DFT results

1. NaZr4(CN2)2N4 (space group P-6m2): DFT-r2SCAN magnetization M 0.0 μB/atom
2. Ag8Zn15Al8Sn2Te31 (space group P1): HSEsol magnetization M 0.0 μB/atom
3. Cu2SiTe2Se (space group Cc): r2SCAN+rVV10 magnetization M 0.0 μB/atom
4. Li3BiZn2O6 (space group C2/m): DFT-r2SCAN magnetization M 0.0 μB/atom
5. Ta4Ru (space group I4/m): DFT-r2SCAN magnetization M 0.0 μB/atom
6. IrS2 (space group P-1): DFT-r2SCAN magnetization M 0.0 μB/atom
7. NaLiMgZn2Sn2S8 (space group P-4): DFT-r2SCAN magnetization M 0.0 μB/atom
8. BiTeS (space group C2/m): r2SCAN+rVV10 magnetization M 0.0 μB/atom
9. NbSbS2 (space group R-3m): r2SCAN+rVV10 (remark: the magnetic order is undecided) magnetization M 0.2 μB/atom
10. Ta6Nb7Te26 (space group R-3c): r2SCAN+D4 magnetization M 0.0 μB/atom
11. ErCuO2 (space group P63/mmc): DFT-HSE06 (remark: 4f moments left out) magnetization M 0.0 μB/atom
12. YPd2Si (space group Pnma): DFT-PBEsol magnetization M 0.0 μB/atom
13. RbGd2H2O2 (space group P63/mmc): DFT-r2SCAN (remark: the magnetic order is undecided) magnetization M 2.1 μB/atom
14. Ti2WO7 (space group C2/m): r2SCAN+U magnetization M 0.0 μB/atom
15. BaAu2SnSe4 (space group C2221): DFT-r2SCAN magnetization M 0.0 μB/atom
16. NaLi2NbSi4O12 (space group P21): DFT-r2SCAN magnetization M 0.0 μB/atom
17. ZnGa2SiP4 (space group I-42m): DFT-HSE06 magnetization M 0.0 μB/atom
18. 2H-VSe2 (space group P63/mmc): r2SCAN+D4 magnetization M 0.0 μB/atom
19. Tb3Ni4P4 (space group Immm): DFT-r2SCAN (remark: 4f moments left out) magnetization M 0.0 μB/atom
20. NiNbO4 (space group C2/m): DFT-r2SCAN (remark: the magnetic order is undecided) magnetization M 0.2 μB/atom
21. NaCa14B5N15 (space group P4/m): DFT-r2SCAN (remark: the magnetic order is undecided) magnetization M 0.0 μB/atom
22. Ti3O (space group P-31c): r2SCAN+rVV10 magnetization M 0.0 μB/atom
23. Sc3ZrO6 (space group P21/m): DFT-r2SCAN magnetization M 0.0 μB/atom
24. SrSc3InO2 (space group P4/nmm): DFT-r2SCAN magnetization M 0.0 μB/atom